{"formula": "silver hexafluoroantimonate(V) (AgSbF₆)", "sg": "R-3", "xc": "HSE06 hybrid DFT", "theoretical minimum vertical gap between the valence and conduction bands [eV]": 3.74}
{"formula": "K4P2O7", "sg": "P63/mmc", "xc": "r2SCAN meta-GGA", "theoretical minimum vertical gap between the valence and conduction bands [eV]": 4.42}
{"formula": "O7 Sr1 Te2", "sg": "Imma", "xc": "r2SCAN meta-GGA", "theoretical minimum vertical gap between the valence and conduction bands [eV]": 1.82}
{"formula": "Rb2MgSiS4", "sg": "C2", "xc": "HSE06 hybrid DFT", "theoretical minimum vertical gap between the valence and conduction bands [eV]": 4.34}
{"formula": "Cd1 Te2 Zn1", "sg": "P-4m2", "xc": "HSE06 hybrid DFT", "theoretical minimum vertical gap between the valence and conduction bands [eV]": 1.75}
{"formula": "B1 O4 Sc1 V1", "sg": "Pnma", "xc": "r2SCAN meta-GGA", "theoretical minimum vertical gap between the valence and conduction bands [eV]": 1.41}
{"formula": "double perovskite calcium magnesium tungstate", "xc": "r2SCAN meta-GGA", "theoretical minimum vertical gap between the valence and conduction bands [eV]": 3.92}
{"formula": "Ac1 Cu2 La1 Te4", "sg": "C2/m", "xc": "HSEsol", "theoretical minimum vertical gap between the valence and conduction bands [eV]": 0.95, "calculated density [g cm⁻³]": 6.88, "energy relative to competing phases [meV atom⁻¹]": 90}